cubic Al₂MnV(110) surface (F4̄3m, cubic), film thickness 12.4 Å; GGA-PBEsol; work function φ: 4.7 eV
hexagonal IrB(112̄0) surface (P6̄m2, hexagonal), film thickness 13.6 Å; SOGGA; work function φ: 5.4 eV
monoclinic GaTi₃C(110) surface (C2/m, monoclinic), film thickness 11.8 Å; OFR2; work function φ: 3.1 eV
tetragonal Cr₅Mo₄(110) surface (I4/mmm, tetragonal), film thickness 12.6 Å; GGA-PBEsol; work function φ: 4.7 eV
rhombohedral CaSrF₂(101̄0) surface (R3̄m, rhombohedral), film thickness 11.8 Å; DFT-LDA; work function φ: 1.7 eV
CaMn2Bi2 (P21/m), (010) surface, 4.0 Å film; GGA-PBEsol (remark: not the ground state); work function φ: 4.1 eV
Hf8Si (I4/mmm), (100) surface, 18.6 Å film; GGA-PBEsol; work function φ: 3.6 eV
tetragonal NiPt₂CoFe₂(110) surface (P4mm, tetragonal), film thickness 7.5 Å; r²SCAN; work function φ: 4.8 eV
fcc Au(0001) surface, film thickness 9.8 Å; HSE (remark: doubtful: the k-mesh, or the interpolation on it, may be too coarse); work function φ: 5.1 eV; vs measured: Au (Fm-3m): work function 5.1 eV (approximate value)
AgZnGa (P3m1), (11-20) surface, 5.8 Å film; DFT-LDA; work function φ: 4.4 eV
tetragonal Au₂Ni(110) surface (I4/mmm, tetragonal), film thickness 6.0 Å; DFT-LDA; work function φ: 5.4 eV
monoclinic Ni₂VTe₃ (P2₁/m, monoclinic), two-dimensional (2D) nanosheet, 2-layer; HSE03; work function φ: 4.8 eV
cubic AlCu₂Ti(110) surface (Fm3̄m, cubic), film thickness 8.4 Å; GGA-PBEsol; work function φ: 4.6 eV
Pt4Ni5, (100) film, about 8 Å thick ({110} on the underlying cubic axes); r²SCAN; work function φ: 4.7 eV
tetragonal GaAuMg₂Sr(100) surface (I4mm, tetragonal), film thickness 8.9 Å; optB88-vdW; work function φ: 3.6 eV
tetragonal Zr₄NS(110) surface (I4₁md, tetragonal), film thickness 8.4 Å; optB86b-vdW; work function φ: 3.3 eV
orthorhombic Mo₃Nb₂Si₁₀(010) surface (Fmmm, orthorhombic), film thickness 8.0 Å; optB88-vdW; work function φ: 4.4 eV
Au2CuIn (I4/mmm), (100) surface, 6.3 Å film; DFT-LDA; work function φ: 4.7 eV
Zr4RuRh (P4/mmm), (110) surface, 9.3 Å film; rMS-RPBEl; work function φ: 3.7 eV
ReB2-type WB₂(101̄0) surface, film thickness 5.0 Å; DFT-LDA; work function φ: 4.9 eV
tetragonal Al₂CuPtRu₂(110) surface (P4/mmm, tetragonal), film thickness 8.5 Å; r2SCAN+rVV10+SOC; work function φ: 4.9 eV
rhombohedral AuPd₂Ca₄(0001) surface (R3̄m, rhombohedral), film thickness 8.1 Å; vdW-DF3-opt1; work function φ: 2.8 eV
In₂NiCa, (001) surface slab, around 8 angstroms thick, outermost indium swapped out for tin; GGA-PBEsol; work function φ: 4.2 eV
InPt₂Y, (010) surface slab, ~9 Å thick, indexed on the ordered crystal's axes, outermost In replaced by Ga; HSE; work function φ: 4.0 eV